formula	system	method	remark	change in zero-point energy from isolated reactants to isolated products [eV]
β-Si3N4(0001) with F and NH coverages of 6.0 and 6.0 nm⁻²	etch step (*N)2SiF2 + HF(g) + HF(g) → (*N)SiF3 + *NH + HF(g) (HF breaking the Si-N back bond, with a second HF as the proton's relay; once the site has reacted with 1 HF; the site also has a dative bond to *NH2), lateral cell size: 1.50 nm²	r²SCAN+rVV10	other bonds change too	0.08